DFT results

PBEsol gives CdZn₂S₃(112̄0) surface [#160] (5.8 Å slab) an electron affinity of 3.8 eV. r2SCAN+rVV10 predicts that ordered Si₂Se₀.₅S₀.₅ [#2] (remark: doubtful: the gap is so narrow that the bands may be crossed or inverted) has a theoretical energy band gap of 0.1 eV. PBEsol+DMFT predicts that BaTi₄O₆ [#123] has a largest long-lived d-shell local moment in the paramagnetic state of 0.252 μ_B and a largest unscreened (instantaneous) d-shell local moment of 1.463 μ_B. HSE06 predicts that ordered CdS₀.₇₅Se₀.₂₅ [#160] has a unit-cell edge length a of 4.205 Å and a c lattice constant of 82.51 Å. PET-OMat-S (machine-learned potential) gives Rh₄NiSi₂(0001) surface [#166] (13.1 Å slab) a γ_surf of 1.8 J/m2. HSE06 gives Zn_Al (site 2 of 2) in ScAl₂B₃N₆ [#8] (substituted fraction x = 1/6) a theoretical largest spacing between adjacent energy levels near the Fermi level of 2.824 eV, a theoretical gap between the highest occupied and lowest unoccupied levels of 0.744 eV, a total spin magnetic moment of the cell of 1 μ_B and a maximum atom-resolved spin moment of 0.217 μ_B. r²SCAN gives Ce₃InC [#166] an average DOS within approximately ±0.4 eV of the Fermi level of 1.181 states/eV per atom, a DOS spin polarization near E_F of 48.08 % and a maximum atom-resolved spin moment of 0.726 μ_B. HISS+SOC gives ordered PbSe₀.₆Te₀.₄(010) surface [#71] (12.5 Å slab) an electron affinity of 4.0 eV. HISS gives TiCrAl₆ [#123] an average DOS within approximately ±0.4 eV of the Fermi level of 0.254 states/eV per atom, a DOS spin polarization near E_F of -32.97 % and a maximum atom-resolved spin moment of 3.494 μ_B. LAK predicts that Pt₂Ni₃GeSi₃ [#38] has a theoretical energy band gap of 0.0 eV. HISS predicts that a (110) film of WIr3Co2 (about 8 Å thick (on the ordered crystal's own axes), with Cu for the outermost Co) (remark: doubtful: the run may have ended in a false, metastable or unconverged electronic or spin state) has a vacuum work function of 4.8 eV. PBEsol gives the (11-20) surface of Li2CaAg2As2 [R-3m] (11.0 Å film) a γ_surf of 0.9 J/m2. PBEsol predicts that Mn₄CoAl₅(110) surface [#123] (7.8 Å slab) has a magnetization M of 1.0 μ_B/atom. LDA gives P_C in Ta₄GaAlC₂ [#187] (substituted fraction x = 1/8) an average DOS within approximately ±0.4 eV of the Fermi level of 0.385 states/eV per atom. HSE06 predicts that vanadium substituting for Ti in Ti₂Ir₆B [#225] (substituted fraction x = 1/8) has a substitution energy E_sub of 2.1 eV. r2SCAN+D3(BJ) predicts that ordered Rb₂S₀.₅Se₀.₅(101) surface [#123] (18.0 Å slab) has an electron affinity of 0.8 eV. As measured, RuO2 (tetragonal, P42/mnm) has a work function of 5.2 eV. r²SCAN gives RuO₂(100) surface [#136] (4.5 Å slab) a vacuum work function of 5.5 eV. r²SCAN gives Sb substituting for Cd in H2Cd2SO6 [C2/c] (12.5% Sb) a unit-cell edge length a of 11.55 Å, a lattice constant b of 7.879 Å, a c lattice constant of 6.541 Å, a mean distance between the dopant and its 8 nearest neighbours of 2.422 Å and a volumetric strain based on volume per atom of 2.665 %. LC-ωPBE gives Rb₃NaW₂O₈ [#164] a theoretical largest spacing between adjacent energy levels near the Fermi level of 11.92 eV and a theoretical gap between the highest occupied and lowest unoccupied levels of 11.92 eV. r2SCAN+SOC gives Cd_Mg (8-fold site) in Mg₄Au₅Cu [#123] (substituted fraction x = 1/16) an average DOS within approximately ±0.4 eV of the Fermi level of 0.265 states/eV per atom. B3LYP gives Baᵢ⁰ in BaIrPtO₆ [#149] (supercell of 27 atoms) a theoretical largest spacing between adjacent energy levels near the Fermi level of 1.208 eV, a total spin magnetic moment of the cell of 7 μ_B and a maximum atom-resolved spin moment of 1.016 μ_B. r²SCAN predicts that Ga_Ge (6-fold site) in Ni₃Ge₂ [#13] (substituted fraction x = 1/12) has a substitution energy E_sub of -0.4 eV. r²SCAN predicts that Cu₂ZnIn₂S₅ [#1] has a theoretical largest spacing between adjacent energy levels near the Fermi level of 0.318 eV and a theoretical gap between the highest occupied and lowest unoccupied levels of 0.318 eV. Measurements on NbSi2 (P6222) find a work function of 4.2 eV. r²SCAN gives the (11-20) surface of C40 NbSi2 [P6422] (8.7 Å film) a vacuum work function of 4.2 eV. AM05 gives Au₄CuGa(010) surface [#65] (10.9 Å slab) a theoretical energy band gap of 0.0 eV. PET-OMat-S (machine-learned potential) predicts that RbKCdSi [#38] has a polycrystalline shear modulus in the Voigt-Reuss-Hill approximation of 7.42 GPa, a Young's modulus (Voigt–Reuss–Hill average) of 18.79 GPa, a Γ-point frequency of the computational cell's topmost phonon branch of 284.1 1/cm, a Poisson's ratio (Voigt–Reuss–Hill average) of 0.266, a longitudinal wave speed c_L in a polycrystal of 2.764 km/s and a speed of sound (shear waves, polycrystal) of 1.561 km/s. r²SCAN gives Y5Hf3N8 [R-3m] a unit-cell edge length a of 6.668 Å and a c lattice constant of 16.48 Å. HSE06 gives SnGe₃Se₃Te(010) surface [#8] (4.1 Å slab) an electron affinity of 3.7 eV. r²SCAN gives In6PAs4Sb [P3m1] a unit-cell edge length a of 4.346 Å and a c lattice constant of 21.37 Å. r²SCAN predicts that CaPt₂AlSi(100) surface [#129] (8.3 Å slab) has a vacuum work function of 4.0 eV. PBEsol+D3 gives V_P⁰ (site 2 of 2) in Al₄NP₂As [#25] (32 atoms per supercell, pure elements as reference) (remark: doubtful: it includes the strain energy of another functional's geometry) a defect formation energy of 3.3 eV. MACE-MPA-0 (machine-learned potential) predicts that Fe₂PtCo₄Ni₂ [#12] has a polycrystalline shear modulus in the Voigt-Reuss-Hill approximation of 88.51 GPa, a Young's modulus (Voigt–Reuss–Hill average) of 230.9 GPa, a Γ-point frequency of the computational cell's topmost phonon branch of 241.9 1/cm, an enthalpy of mixing ΔH_mix from the C2/m end members Fe₂PtNi₆ and Fe₂PtCo₆ of 6.969 meV atom⁻¹, a Poisson's ratio (Voigt–Reuss–Hill average) of 0.304 and a longitudinal wave speed c_L in a polycrystal of 5.527 km/s.